Computed values

GGA-PBEsol gives randomly distributed substitutional Cl on Zr sites in tetragonal Al₃Zr [No. 139] (D023 phase, concentration of 23% on the Zr sublattice, or 5.8 per 100 total lattice sites) (remark: many defects may have changed form on relaxing) a minimum Cl–Cl nearest-neighbor distance of 2.97 angstrom, a shortest Cl–Zr distance of 3.85 angstrom, a shortest Cl–Al distance of 2.30 angstrom, a minimum Zr–Zr nearest-neighbor distance of 3.90 angstrom, a shortest Zr–Al distance of 2.73 angstrom and a minimum Al–Al nearest-neighbor distance of 2.57 angstrom.